Computed values

NaLaHf2O6 (R3) by rev-vdW-DF2 (remark: doubtful) -> hole mass (harmonic mean over directions) 3.193 m_e
trigonal CsYS2O8 (P-3m1) by DFT-LDA (remark: doubtful) -> hole mass (harmonic mean over directions) 3.510 m_e
tetragonal Mg5STe4 (I-4m2) by TASK -> hole mass (harmonic mean over directions) 0.640 m_e
rhombohedral Cd2Mg2S3Se (R3m) by DFT-LDA -> hole mass (harmonic mean over directions) 0.411 m_e
orthorhombic Al2SeS (Pmn2_1) by r2SCAN+D3(BJ) -> hole mass (harmonic mean over directions) 0.874 m_e
orthorhombic SrCaMgPSb (Cmc2_1) by DFT (PBEsol) -> hole mass (harmonic mean over directions) 0.442 m_e, shear modulus (Hill average) 26.45 GPa, Young's modulus (Hill average) 65.71 GPa, Poisson's ratio (Hill average) 0.242, longitudinal speed of sound in a polycrystal 4.618 km/s, transverse speed of sound in a polycrystal 2.693 km/s
tetragonal In2SeI4 (I4/mmm) by r2SCAN meta-GGA -> hole mass (harmonic mean over directions) 0.379 m_e
Cs3AsS3 (R3m) by DFT (PBEsol) -> hole mass (harmonic mean over directions) 1.924 m_e, shear modulus (Hill average) 6.36 GPa, Young's modulus (Hill average) 16.50 GPa, elastic constant C11 18.09 GPa, elastic constant C12 5.13 GPa
monoclinic Mg2Zn2SnSiO8 (C2/m) by DFT (PBEsol) (remark: doubtful) -> hole mass (harmonic mean over directions) 1.856 m_e
rhombohedral Ba2SrB2O6 (R-3m) by TASK (remark: doubtful) -> hole mass (harmonic mean over directions) 1.910 m_e
Mg2SnGeO6 (C2/m) by r2SCAN+D3(BJ) (remark: doubtful) -> hole mass (harmonic mean over directions) 1.988 m_e
monoclinic Cs2Al2Se3S (Pm) by DFT (PBEsol) (remark: doubtful) -> hole mass (harmonic mean over directions) 2.292 m_e
rhombohedral SrMgAsCl (R3m) by DFT (PBEsol) (remark: doubtful) -> hole mass (harmonic mean over directions) 0.417 m_e
Mg2In2I3BrCl2 (Fmmm) by BEEF-vdW -> hole mass (harmonic mean over directions) 0.670 m_e, highest zone-centre vibration of the computed cell 315.4 cm⁻¹
monoclinic Sr2ZrSnO6 (C2/m) by r2SCAN+D3(BJ)-ATM (remark: doubtful) -> hole mass (harmonic mean over directions) 2.082 m_e
cubic Li6PO5F (F-43m) by SOGGA (remark: doubtful) -> hole mass (harmonic mean over directions) 3.722 m_e
monoclinic In2Ga2SSe3 (Cm) by r2SCAN+D3(BJ)-ATM+SOC -> hole mass (harmonic mean over directions) 0.312 m_e
trigonal Na3Nb2BiO9 (P-3m1) by vdW-DF3-opt1 (remark: doubtful) -> hole mass (harmonic mean over directions) 1.547 m_e
monoclinic MgCdNb2S7 (C2) by optB86b-vdW (remark: doubtful) -> hole mass (harmonic mean over directions) 1.903 m_e
Li2ZnPbO4 (I-42m) by TASK -> hole mass (harmonic mean over directions) 1.133 m_e
monoclinic CaZrP2O8 (C2/m) by DFT (PBEsol) (remark: doubtful) -> hole mass (harmonic mean over directions) 3.418 m_e
orthorhombic Cd4HgS4Te (Imm2) by TASK (remark: doubtful) -> hole mass (harmonic mean over directions) 0.622 m_e
tetragonal Ca4SbTe2Cl (I4/mmm) by r2SCAN meta-GGA -> hole mass (harmonic mean over directions) 0.605 m_e
Ba3Hf2ZrO9 (Cmmm) by DFT (PBEsol) (remark: doubtful) -> hole mass (harmonic mean over directions) 1.232 m_e